- Sr2ZnSnS5 in Cmc21: DFT-r2SCAN average volume of strontium atoms by Bader partitioning 18.8 Å3, average volume of zinc atoms by Bader partitioning 13.1 Å3, average volume of tin atoms by Bader partitioning 15.1 Å3, average volume of sulfur atoms by Bader partitioning 28.8 Å3
- C15H8F5NO3 in P21: r2SCAN+rVV10 average volume of carbon atoms by Bader partitioning 8.9 Å3, average volume of hydrogen atoms by Bader partitioning 6.2 Å3, average volume of oxygen atoms by Bader partitioning 15.6 Å3, average volume of nitrogen atoms by Bader partitioning 15.2 Å3, average volume of fluorine atoms by Bader partitioning 14.9 Å3
- PtIrBa2Ge in P4/nmm: DFT-r2SCAN average volume of barium atoms by Bader partitioning 29.0 Å3, average volume of iridium atoms by Bader partitioning 22.2 Å3, average volume of platinum atoms by Bader partitioning 39.0 Å3, average volume of germanium atoms by Bader partitioning 24.4 Å3
- ordered Cs0.5Rb0.5CaSb in P4mm: r2SCAN+rVV10 average volume of cesium atoms by Bader partitioning 44.4 Å3, average volume of rubidium atoms by Bader partitioning 34.7 Å3, average volume of calcium atoms by Bader partitioning 16.8 Å3, average volume of antimony atoms by Bader partitioning 67.2 Å3